Simulation summary

Calculations on PdAgC2 (P63/mmc) with DFT (PBEsol) yield a lowest ω_opt(Γ) (< 0 if imaginary) of 38.15 cm⁻¹.
With PBEsol+D3, we obtain for CaClI (C2/m) (at 2 GPa) a cell volume per atom of 30 Å³ per atom.
Calculations on MgLaNi2Zn2 (P-3m1) with HSE06 hybrid DFT yield a B0 of 79 GPa.
Calculations on Y6AlGaN2 (Fm-3m) (shear strain of +6.75% between the [110] and [001] directions) with HSE06 hybrid DFT (remark: without LO-TO splitting) yield a highest-frequency Γ mode without LO–TO splitting of 441 cm⁻¹.
Calculations on BaSnZnSb2 (Cmc21) with PET-OMAD-S (machine-learned potential) yield a B0 of 38 GPa.
With DFT-LDA, we obtain for Mg3FeO4 (Pm-3m) (remark: not the ground state) a highest spin magnetic moment among all atomic sites of 3.177 Bohr magnetons.
With DFT (PBEsol), we obtain for AlNbO4 (Cmmm) (lattice fixed to that of TiNbO4) a lowest ω_opt(Γ) (< 0 if imaginary) of -28.82 cm⁻¹.
Calculations on Cd3BeS2Se2 (R3m) with r2SCAN meta-GGA yield a lowest ω_opt(Γ) (< 0 if imaginary) of 27.33 cm⁻¹.
Calculations on MoTiSe2Te2 (P2/m) with rVV10 yield a B0 of 38 GPa.
Calculations on Ni7Au (Fm-3m) with DFT (PBEsol) yield a D(E) averaged from about 0.2 eV below to about 0.2 eV above EF of 1.681 states/eV per atom, a near-EF spin polarization of -80.47 %, a G_Hill of 92.49 GPa, an E_Hill of 243.3 GPa, a C11 of 295.7 GPa and a C12 of 181.8 GPa.
With HISS, we obtain for WNb2Si2 (P4/mbm) a theoretical bandgap energy of 0.0 eV.
Calculations on V4InSiC2 (P-6m2) with MACE-MPA-0 (machine-learned potential) yield a cell volume per atom of 12 Å³ per atom.
Calculations on CrSe2 (Pa-3) with SevenNet-0 (machine-learned potential) yield a cell volume per atom of 20 Å³ per atom.
Calculations on SrCaMgPAs (Cmc21) with MACE-MPA-0 (machine-learned potential) yield a cell volume per atom of 26 Å³ per atom.
With r2SCAN meta-GGA, we obtain for TiNbWAl (P4mm) (remark: without LO-TO splitting) a highest-frequency Γ mode without LO–TO splitting of 312 cm⁻¹.
With optB88-vdW, we obtain for HfNb4 (C2/m) a cell volume per atom of 19 Å³ per atom.
Calculations on AgCuIn2Se4 (I-4) (external pressure of 4 GPa) with DFT (PBEsol) yield a cell volume per atom of 24 Å³ per atom.
With RS-DDH, we obtain for GdGa3O6 (R3) a net magnetic moment μ of 0.7 μB per atom.
Calculations on HfZrRu2Sb2 (P-4m2) with HSEsol (remark: without LO-TO splitting) yield a highest-frequency Γ mode without LO–TO splitting of 208 cm⁻¹.
Calculations on Rb2TeS2 (Cmc21) (+2% isotropic strain within the (001) plane) with DFT (PBEsol) yield a lowest ω_opt(Γ) (< 0 if imaginary) of 43.43 cm⁻¹.
Calculations on NaRhF6 (R-3) (-1.6% isotropic strain within the (0001) plane) with SevenNet-0 (machine-learned potential) (remark: doubtful: it relaxed to a cell whose proportions differ from the given one's by over 8%) yield a strain energy of 0.226 meV atom⁻¹ and an average in-plane stress (tensile positive) of -0.146 GPa.
Calculations on TiAu2 (I4/mmm) (ε_biax = +2.4% in the (100) plane, all other strains zero) with mBEEF yield a theoretical bandgap energy of 0.0 eV.
With SevenNet-0+D3(BJ) (machine-learned potential), we obtain for Ga2PbBr6 (R3) (-3% biaxial strain in the (0001) plane) a cell volume per atom of 31 Å³ per atom.
With HSE06 hybrid DFT, we obtain for MgYAuGa (F-43m) a lowest ω_opt(Γ) (< 0 if imaginary) of 82.59 cm⁻¹.
Calculations on NbReSe2Te2 (P3m1) with rVV10 (remark: doubtful: two programs disagree under rVV10) yield a D(E) averaged from about 0.2 eV below to about 0.2 eV above EF of 0.867 states/eV per atom and a highest spin magnetic moment among all atomic sites of 0.195 Bohr magnetons.
With vdW-DF3-opt1, we obtain for Hf5ZrGa2N2 (Amm2) a cell volume per atom of 16 Å³ per atom.
Calculations on Y2BiTe (R-3m) with DFT (PBEsol) yield a B0 of 63 GPa.
Calculations on In3Al2P4Sb (R3m) (lattice fixed to that of In3Ga2P4Sb) with SCAN+rVV10 yield a D(E) averaged from about 0.2 eV below to about 0.2 eV above EF of 0.053 states/eV per atom.
Calculations on Sn3Si4Ge2C3 (Cm) with r2SCAN meta-GGA yield an average Ge nearest-neighbor distance of 2.001 Å and an average Si nearest-neighbor distance of 2.197 Å.
Calculations on ordered Mg0.75Hg0.25Te (P-43m) with optB88-vdW (remark: without LO-TO splitting) yield a highest-frequency Γ mode without LO–TO splitting of 281 cm⁻¹.
Calculations on Cu2CdSnSSe3 (Cm) with DFT-LDA yield a cell volume per atom of 22 Å³ per atom.
Calculations on AlGaP2O8 (Cm) (lattice fixed to that of AlGaV2O8) with r2SCAN meta-GGA yield a mean nearest-neighbor separation of 1.694 Å and an average first-shell bond length around the P site of 1.723 Å.